First-principles data

With evGW0@r2SCAN, we obtain for monoclinic AlGaSSe2 [Cm] (Cm site ordering, fraction of unlike pairs = 71%) a calculated bandgap energy of 3.51 eV.
Calculations on orthorhombic Nb2Pd4InGa [Pmmm] with HSE06 yield a formation enthalpy of -0.51 eV atom⁻¹.